Calculated properties

HSE06+D3(BJ) run on trigonal GaAlSeS [P3m1] finished: V/N = 22.3 Å3/atom
SOGGA run on rhombohedral Pb4CdSTe4 [R3m] finished: V/N = 29.9 Å3/atom
vdW-DF-cx run on HfZrTiSe6 [P312], at 2 GPa finished: V/N = 22.1 Å3/atom
HSE06 run on orthorhombic La2Ag3Si [Pmm2] finished: formation enthalpy = -0.41 eV/atom